Simulation summary

## gaseous RuOF, name: fluorooxoruthenium
PBE0-D3(BJ)//ωB97X-D3(BJ) results
remark: a ground state's spin is unsure
electronic spin-state splitting E_quartet − E_doublet: 0.09 eV

## cyclo[CCCHCHCH] adsorbed on Si-terminated NbSi2(10-12)
rev-vdW-DF2 results
remark: the surface itself rearranges
net Bader charge of the adsorbate: -1.80 e
work-function difference between the surface with and without the adsorbate, one adsorbate per 1.53 nm²: -0.42 eV
ω_max of the adsorbate (harmonic): 3128 cm⁻¹

## dipalladium silicide (Pd2Si) in P-62m, no. 189, interstitial hydrogen diffusion, no tunneling, in the fastest direction, within the (001) plane
PBEsol + harmonic transition-state theory on rescaled r2SCAN geometries and vibrations results
remark: not checked against measurements
log₁₀[D(100 °C)/(m² s⁻¹)]: -8.9
log₁₀[D(400 °C)/(m² s⁻¹)]: -8.1
log₁₀[D(800 °C)/(m² s⁻¹)]: -7.8
Arrhenius activation energy Ea of diffusion at 400 °C: 0.13 eV
common logarithm of the diffusion frequency factor D₀ in m²/s at 400 °C: -7.2

## gaseous IrCp(cod), name: (1,5-cyclooctadiene)(cyclopentadienyl)iridium
ωB97M-V//ωB97X-D3(BJ) results
remark: the ion is at best metastable
C-centred 2p character of the orbital holding the additional electron in the structurally relaxed anion: 43 %
Ir-centred 5d character of the orbital holding the additional electron in the structurally relaxed anion: 39 %
Ir-centred 6s character of the orbital holding the additional electron in the structurally relaxed anion: 7 %
C-centred 2s character of the orbital holding the additional electron in the structurally relaxed anion: 4 %
proportion of the added electron's orbital lying outside the occupied shells of the free atoms at the optimized anion geometry: 6 %
r_rms (added-electron orbital, anion at its optimized geometry): 2.2 angstrom

## gas-phase dissociative ionization e⁻ + ZrMe2 → ZrMe⁺ + CH3 + 2 e⁻
CCSD(T)//ωB97X-D3(BJ) results
remark: not checked against measurements; a ground state's spin is unsure
thermochemical threshold at 0 K: 9.12 eV

## Al(CH3)Cl adsorbed on W(110)
rev-vdW-DF2 results
remark: a bond is so stretched that an adsorbate may be little more than its pieces; some starts fell apart, so it may be short-lived
net Bader charge of the adsorbate: 0.04 e
work-function difference between the surface with and without the adsorbate, one adsorbate per 1.14 nm²: -0.33 eV
ω_max of the adsorbate (harmonic): 3022 cm⁻¹

## gaseous BCl2(OMe2), name: dichloro(dimethyl ether)boron
ωB97M-V//ωB97X-D3(BJ) results
remark: not checked against measurements
IP_ad: 5.07 eV

## two-atom system of uncharged Au and Tl in free space, lowest electronic state found
scalar-relativistic r2SCAN results
E_HOMO at R = 0.45 Å: -3.66 eV
E_HOMO at R = 0.5 Å: -4.57 eV
E_HOMO at R = 0.6 Å: -2.07 eV
E_HOMO at R = 0.7 Å: -3.09 eV
E_HOMO at R = 0.8 Å: -3.82 eV
E_HOMO at R = 0.9 Å: -5.13 eV

## α-Si3N4 in P31c, Ir on Si's site, on the 6c site with 4 N neighbours at a mean 1.74 Å
DD-RSH-CAM results
emission bandwidth at 300 K for hole capture by a center of charge -1: 0.66 eV

## the hcp Ru(0001) / C40 VSi2(0001) junction, listed from the bottom up, matched at 3:1 surface cells, strained by up to 1.7%, close-packed rows parallel
r²SCAN results
remark: this method missed its lab check; an idealized interface
work of adhesion between lower Ru and upper VSi2: 4.86 J/m²

## amorphous-phase InGaZnO4, O atom (neighbours Zn at 1.97 Å (which has 4 O), Zn at 1.98 Å (4 O), In at 2.09 Å (5 O), Zn at 2.27 Å (4 O); 2.37 Å from the defect) at an O vacancy (charge 0; the missing O was bonded to 1 In and 3 Zn; nearest metals Zn at 1.7 Å, Zn at 1.9 Å, In at 2.0 Å, Zn at 2.5 Å and Ga at 3.5 Å), 1 eV broadening, energy scale calibrated to ZnO's measured peak
r2SCAN with half a core hole results
remark: such values missed their lab check; a learned potential made the glass; it may ionize in a larger cell
rising-edge energy at 0.25 Mb in the O K-edge absorption spectrum: 531.38 eV
absorption-weighted mean photon energy ⟨E⟩ at the O K edge from 528 to 548 eV: 538.32 eV
energy of the 1st of 5 peaks in the oxygen K-edge X-ray absorption spectrum: 533.4 eV
hν at the 2nd of 5 O K-edge absorption maxima: 534.7 eV
hν at O K-edge XAS peak 3 of 5: 536.6 eV
O K-edge XAS peak position (4th of 5 peaks): 538.5 eV

## m-HfO2 (001) slab in vacuum (P21/c, 6 cation layers), with 4 H2O taken up on each face per 26 Å² cell
one-shot HSE06 on r2SCAN+rVV10 orbitals and geometries results
remark: not checked against measurements; some molecules are loosely bound and turn easily; sensitive to the arrangement of H; the k-mesh can miss a band edge
electron affinity (EA) based on the bulk conduction band edge, averaged over the top and bottom surfaces: 1.71 eV

## CH3F on the γ-TiAl(110) surface terminated by Al
detailed balance with unit sticking on r2SCAN+rVV10//rev-vdW-DF2 results
remark: the same calculation in rev-vdW-DF2 missed its lab check on binding energies; the slab's lower magnetic state isn't used
lg(k_des/s⁻¹) at T = 200 °C: 11.6
lg(k_des/s⁻¹) at T = 300 °C: 12.0
lg(k_des/s⁻¹) at T = 400 °C: 12.3

## dissociative (e,2e) reaction of gas-phase SiH2FBr leading to neutral SiHFBr and the H⁺ ion
ωB97M-V//ωB97X-D3(BJ) results
remark: not checked against measurements
thermochemical threshold at 0 K: 17.41 eV

## metathesis reaction HfF4 + AlH3 → HfHF3 + AlH2F in the gas phase
collision-limit rate theory on ωB97M-V//ωB97X-D3(BJ) results
remark: not checked against measurements; no saddle was found, and the real rate may be far lower; the pair may be trapped as a complex
log10 of an upper limit on the reaction probability per collision at 100 °C in the high-pressure limit: -2.2
log10 of an upper limit on the reaction probability per collision at 200 °C in the high-pressure limit: -1.5
log10 of an upper limit on the reaction probability per collision at 300 °C in the high-pressure limit: -1.1
log10 of an upper limit on the reaction probability per collision at 400 °C in the high-pressure limit: -0.8

## an isolated pair of neutral Na and Os atoms, lowest electronic state found, relative to the separate atoms
scalar-relativistic ωB97M-V results
remark: not checked against measurements; lacks spin-orbit coupling, which matters here
E_int at R = 1.5 Å: 11.33 eV
E_int at R = 1.6 Å: 7.824 eV
E_int at R = 1.8 Å: 3.150 eV
E_int at R = 2 Å: 0.855 eV
E_int at R = 2.2 Å: -0.292 eV
E_int at R = 2.4 Å: -0.823 eV

## gaseous CoF(CO)3, name: tricarbonylfluorocobalt
PBE0-D3(BJ)//ωB97X-D3(BJ) results
remark: not checked against measurements; the double hybrid and the other functionals disagree; a ground state's spin is unsure
EA (vertical): 1.02 eV

## N_O in amorphous In-Ga-Zn-O (In:Ga:Zn = 4:2:3), at an O site originally bonded to Ga at 1.82 Å, Zn at 1.97 Å, Zn at 2.02 Å, In at 2.26 Å
HSE results
remark: a learned potential made the glass; not checked against measurements, and a related check on crystals missed; one site in one model
(-/+) charge transition level above the VBM: 1.24 eV

## *CH3CH + *O → *CH2CH + *OH on Cu(111)
harmonic transition-state theory on RPBE//rev-vdW-DF2 results
log10 k_fwd (s⁻¹ per site, unit coverages) at 200 °C: 6.4
log10 k_fwd (s⁻¹ per site, unit coverages) at 300 °C: 7.5
log10 k_fwd (s⁻¹ per site, unit coverages) at 400 °C: 8.2
log10 of the reverse rate coefficient in s⁻¹ per surface site at 300 °C, for unit coverages of the reacting species: 4.7

## transition state of the gas-phase ligand exchange Ir(acac)(cod) + Si2H6 → IrH(cod) + CH3C(O)CHC(CH3)OSiH2SiH3, singlet path, step 2 of 2; acac: acetylacetonate, cod: 1,5-cyclooctadiene
ωB97X-D3(BJ) results
imaginary-mode wavenumber (magnitude): 129 cm⁻¹
length of the extra iridium-silicon bond connecting the two reaction partners: 2.52 angstrom
Mayer bond index of the additional Ir–Si bond joining the two reactants: 0.59
Hirshfeld fragment charge (first reactant): 0.16 e

## the gas-phase dissociative ionization e⁻ + GeH3(OtBu) → GeH3⁺ + OtBu + 2 e⁻
PBE0-D3(BJ)//ωB97X-D3(BJ) results
remark: not checked against measurements
thermochemical threshold at 0 K: 11.55 eV

## clean Si(111)-2×2 with adatoms, reaction Ga(CH3)3(g) → Ga(CH3)2* + CH3* (dissociative adsorption; Ga(CH3)2 goes to the Si rest atom and CH3 to the Si adatom) at an adatom and the nearest rest atom (bare Si and bare Si), 1.54 nm² cell
r2SCAN+rVV10 results
TS bond length of the new Ga-Si bond: 2.53 angstrom
TS bond length of the new C-Si bond: 2.53 angstrom
TS bond length of the scissile Ga-C bond: 2.17 angstrom
lower limit on νi of the TS imaginary mode: 306 cm⁻¹

## the reaction CH3N(C)CH3* → CH3N(C)CH2* + H* on Rh(111)
optB88-vdW//rev-vdW-DF2 results
remark: not checked against measurements
ΔE_rxn (species adsorbed separately): 0.47 eV

## H at the [1-210](20-21) STGB in hcp Ru (tilt axis [1-210], boundary plane (20-21)), most stable interstitial site, one solute atom per 0.72 nm²
r²SCAN results
remark: this method missed its lab check
E_seg vs. interstitial solute in bulk Ru (E_seg < 0: segregation favored): -0.25 eV

## complex of one oxygen vacancy and 2 hydrogen atoms near the a-Al2O3/a-InGa3Zn2O8 interface, 2.6 Å into the amorphous InGa3Zn2O8 from interface 1
TASK results
remark: one site in one model; the glass itself may hold the carrier; the passivant doesn't stay bonded at the defect; includes a wider rearrangement of the stack; an unsure charge correction; its depth differs with its charge; the same calculation in HSE06 missed its lab check
thermodynamic charge-state transition energy (+4/+2) measured from the valence band top of amorphous InGa3Zn2O8: 1.98 eV

## TiN in Fm-3m, in biaxial tension in (111), equal strains in the plane, free along its normal
r²SCAN results
E_strain at 0.8% biaxial strain: 2.3 meV/atom
E_strain at 2% biaxial strain: 13.9 meV/atom
E_strain at 4% biaxial strain: 52.9 meV/atom
E_strain at 6% biaxial strain: 114.0 meV/atom
E_strain at 8% biaxial strain: 195.2 meV/atom

## gallium sesquioxide (Ga2O3) in C2/m, no. 12, glide by [010] on the (100) slip plane, between atomic planes 1.82 Å apart, axes b < c < a
r²SCAN results
remark: not checked against measurements
unstable stacking energy, atoms relaxed only perpendicular to the fault plane: 1451 mJ/m²
position of the unstable stacking fault as a fraction of the slip vector (normal relaxation only): 0.5
ideal shear strength (atoms relaxed only normal to the slip plane): 20.65 GPa

## rutile-structured TiO2 with P-for-Ti and N-for-O substitutions (1 and 1, respectively, per 8-f.u. supercell), lowest arrangement found, stress-free, space group P1, the ideal rutile cell's axes a ≤ b, single domain at 0 K and fixed strain
r2SCAN+rVV10 with PBEsol's Born charges and ε∞ results
remark: this method missed its lab check; the cell is polar, so this may be a frozen ferroelectric's response; undoped rutile TiO2 comes out much too soft
average static dielectric constant: 67.7
static dielectric constant along a: 52.1
εb(0): 79.0
static dielectric tensor component εcc: 72.0

## gaseous cyclo[C(CH2CH3)CH2CH2CHCHCH]
PBE0-D3(BJ) results
permanent electric dipole moment: 0.80 D
E_HOMO: -5.90 eV
computed HOMO–LUMO energy gap: 5.34 eV
vibrational zero-point energy: 470.5 kJ/mol
molar entropy in the standard state at 298 K: 365 J/(mol K)

## an O vacancy near the interface of amorphous Al2O3 on amorphous InGaZn4O7, 0.2 Å into the amorphous InGaZn4O7 from interface 2, total charge +1, reaction: H in the O vacancy → the vacancy + H on a nearby anion
r2SCAN + transition-state theory with a kT/h prefactor results
remark: one path at one site in one model; may include a change elsewhere in the stack; not checked against measurements
common logarithm of the forward rate coefficient in s⁻¹, with zero-point correction, at 125 °C: -4.7
common logarithm of the forward rate coefficient in s⁻¹, with zero-point correction, at 400 °C: 2.7

## hexafluoroacetylacetone (enol) adsorbed on hydroxylated wurtzite ZnO(10-10), with 3.0 terminal OH, 3.0 bridging OH and 3.0 H2O per nm², coverage 0.75 per nm², intact
r2SCAN+rVV10 results
remark: at best metastable, as a reacted form is lower in r2SCAN+rVV10
shortest O-H···O hydrogen bond length, from surface H to acceptor O: 2.25 angstrom

## amorphous In-Ga-Zn-O (In:Ga:Zn = 2:2:1), In atom (bonded to 5 O; to 4 O without the defect; 3.43 Å from the defect) at interstitial H (charge +1; as a hydroxyl; nearest metals Zn at 2.4 Å, Zn at 2.4 Å, In at 2.7 Å, In at 3.4 Å and Ga at 3.5 Å)
r²SCAN results
remark: such values missed their lab check, which had only other elements; a learned potential made the glass; the sign means little, as η is near 1
nuclear quadrupole interaction constant C_Q(¹¹⁵In): -341 MHz
quadrupolar asymmetry parameter ηQ: 0.96